First-principles data

Al8PdPt3 (space group No. 221) by r2SCAN => volume 17 Å³/atom
Pt3TeSSe4 (space group P3m1) by rVV10 => density of states within about 0.2 eV of the Fermi level 0.316 states/eV per atom, shear modulus (Hill average) 29.83 GPa, Young's modulus (Hill average) 75.64 GPa, elastic constant C11 154.6 GPa, elastic constant C12 52.66 GPa, elastic constant C13 36.28 GPa
HfN3Ti2 (space group No. 71), same cell size and shape as Ti2NbN3 by HSE06 => density of states within about 0.2 eV of the Fermi level 0.299 states/eV per atom
ordered Mg0.6Zn0.4O (space group No. 71) by PET-OMAD-S (machine-learned potential) => volume 10 Å³/atom
MgScNS (space group P4/mmm) by LAK => formation energy -1.5 eV/atom
SrO2 (space group Pa-3) by HSE06 => theoretical band gap 5.2 eV
GeSSeSr (space group No. 123) by PET-MAD-S 1.6 (machine-learned potential) (remark: without LO-TO splitting) => highest zone-center phonon frequency 272 cm-1
Ag2BMg2Pt4 (space group No. 139) by HSE06 => theoretical band gap 0.0 eV
HgTe3Zn2 (space group No. 24) by mBEEF (remark: doubtful: it includes the strain energy of another functional's geometry) => energy of mixing from ZnTe and HgTe in the P6422 structure 13.88 meV/atom
A15 niobium-three-tin by PBEsol+DMFT => largest lasting moment of a d shell in the paramagnet 0.175 μB, largest instantaneous moment of a d shell 1.747 μB, mass enhancement of the quasiparticles 1.131
AuSTeY (space group No. 166), same cell size and shape as LaAuSTe by r2SCAN+D3(BJ) => lowest optical phonon at the zone centre (negative if imaginary) 18.96 cm⁻¹
ordered TiS1.25Te0.75 (space group No. 156), uniaxial [11-20] strain of +1.2% by r2SCAN+D3(BJ) => density of states within about 0.4 eV of the Fermi level 0.470 states/eV per atom, energy relative to the unstrained cell 0.811 meV/atom, uniaxial stress, positive in tension 1.112 GPa
FePd2Cu (space group P4/mmm) by r2SCAN => formation energy -0.1 eV/atom
Ir2MgMo (space group No. 123) by HSE06 (remark: doubtful: it includes the strain energy of another functional's geometry) => formation energy -0.4 eV/atom
Cu6S4Se4SnW (space group No. 44) by HSE06 => theoretical smallest direct gap 1.370 eV
Y2ZrN2 (space group R-3m) by r2SCAN+D3(BJ) => density of states within about 0.2 eV of the Fermi level 0.429 states/eV per atom